compound; space group; functional; result
Co1 Pd1 Zn1 Zr2; P21/m, no. 11; r²SCAN; "Zr 4d partial density of states at the Fermi level per eV per Zr atom 0.74; Co 3d partial density of states at the Fermi level per eV per Co atom 0.45; Pd 4d partial density of states at the Fermi level per eV per Pd atom 0.13; Zn 3d partial density of states at the Fermi level per eV per Zn atom 0.008"
CuMg(SO4)2; P21/c; r²SCAN; "electron effective mass along c 6.9 m₀; electron effective mass along b 9.1 m₀"